Computed values

AgCu3Au3In (space group P3m1), 2 + 2 superlattice
functional: PET-MAD-S 1.6 (machine-learned potential)
atomic volume: 16.0 Å3/atom